Calculated properties

At the ωB97M-V/SMD//B3LYP-D4 level, SiCN etching by aqueous HF2⁻ plus NH4⁺ (cluster Si(CH2SiH3)(OH)2-NHSiH3, Si-N bond broken) (extra explicit H2O: 3, etchant: 1 mol/L, preassociated, mechanism: associative) (remark: this method missed its lab check; ωB97M-V's Si-N barriers are far below those from measured etch rates) shows a Gibbs free energy barrier at 25 °C (largest rise from the reactants or any preceding minimum) of 57.6 kJ mol⁻¹ and a per-bond log10 TST rate (rate in s⁻¹) for 1 M preassociated etchant at T = 25 °C of 2.7.
According to DLPNO-CCSD(T)/CBS//B3LYP-D4 plus ωB97M-V/SMD solvation, the aqueous cleavage of the Si-C bond of SiF3-CH=CH2 (a cluster model of a low-k film, as made or after a plasma) by acid hydrolysis with H3O⁺ (3 further explicit waters, etchant at 1 mol/L, associative path) (remark: this method missed its lab check; probably too high, as the hydronium must stay beside the bond) has a Gibbs free energy barrier at 25 °C (largest rise from the reactants or any preceding minimum) of 165.0 kJ mol⁻¹ and a decadic logarithm of the Eyring–Polanyi rate per bond in s⁻¹ at 25 °C with etchant at 1 mol dm⁻³ of -16.1.
At the DLPNO-CCSD(T)/CBS//B3LYP-D4 plus ωB97M-V/SMD solvation level, the aqueous cleavage of the Si-C bond of Si(CH3)(OH)2-CH3 (a cluster model of a low-k organosilicate) by HF2⁻ (3 further explicit waters, etchant at 1 mol/L, associative path) (remark: this method missed its lab check) shows a Gibbs free energy barrier at 25 °C (largest rise from the reactants or any preceding minimum) of 156.1 kJ mol⁻¹ and a decadic logarithm of the Eyring–Polanyi rate per bond in s⁻¹ at 25 °C with etchant at 1 mol dm⁻³ of -14.5.
According to ωB97M-V/SMD//B3LYP-D4, Si–N bond cleavage in Si(NH2)2(OH)-NH2 (a silicon nitride cluster model) by HF2⁻ with NH4⁺ in aqueous solution (extra explicit H2O: 3, etchant: 1 mol/L, preassociated, mechanism: associative) (remark: this method missed its lab check; ωB97M-V's Si-N barriers are far below those from measured etch rates) has a Δ‡G at 25 °C (greatest increase from the reactants or any preceding local minimum, counting those off the path) of 24.1 kJ mol⁻¹ and a per-bond log10 TST rate (rate in s⁻¹) for 1 M preassociated etchant at T = 25 °C of 8.6.
According to r²SCAN-D4/SMD//B3LYP-D4, the aqueous cleavage of the Si-N bond of Si(NH2)2(OH)-NH2 (a cluster model of silicon nitride) by HF with H3O⁺ (3 further explicit waters, etchant at 1 mol/L, its parts already together, an alternative to the lowest path found, associative path) (remark: this method missed its lab check; ωB97M-V's Si-N barriers are far below those from measured etch rates) has a Gibbs free energy barrier at 25 °C (largest rise from the reactants or any preceding minimum) of 40.6 kJ mol⁻¹.
According to ωB97M-V/C-PCM//B3LYP-D4, the aqueous cleavage of the Si-Si bond of SiF-Si at a corner of a ten-atom cage cut from silicon and capped with H, as on a (111) face (a cluster model of silicon) by water (helped by NH3) (associative pathway, 3 additional explicit waters, etchant concentration 1 mol/L) (remark: this method missed its lab check) has a Gibbs free energy barrier at 25 °C (largest rise from the reactants or any preceding minimum) of 54.8 kJ mol⁻¹ and a decadic logarithm of the Eyring–Polanyi rate per bond in s⁻¹ at 25 °C with etchant at 1 mol dm⁻³ of 3.2.
According to LC-ωPBE-D3(BJ)/SMD//B3LYP-D4, the aqueous cleavage of the Ge-Ge bond of Ge(OGeH3)(GeH3)2-GeH3 (a cluster model of germanium under its native oxide) by F⁻ (microsolvated by 3 additional H2O, c(etchant) = 1 mol/L, direct path without an adduct) (remark: this method missed its lab check; ωB97M-V's barriers for Ge and SiGe are far above those from measured etch rates) has a Gibbs free energy barrier at 25 °C (largest rise from the reactants or any preceding minimum) of 152.3 kJ mol⁻¹ and a decadic logarithm of the Eyring–Polanyi rate per bond in s⁻¹ at 25 °C with etchant at 1 mol dm⁻³ of -13.9.
At the PBE0-D3(BJ)/SMD//B3LYP-D4 level, Al–Sb bond cleavage in Al(OH)2(H2O)-SbH2 (a cluster model of AlSb) by HCl in aqueous solution (route starting with metal binding of the new group, in 1 M pre-associated etchant with 3 extra explicit solvent waters) (remark: this method missed its lab check; the metal has fewer neighbors than in many solids, so may react far more easily than its film; the metal may hold too few waters; ωB97M-V's barriers on metals are below measured ones) shows a Gibbs free energy barrier at 25 °C (largest rise from the reactants or any preceding minimum) of 43.5 kJ mol⁻¹ and a per-bond log10 TST rate (rate in s⁻¹) for 1 M preassociated etchant at T = 25 °C of 5.2.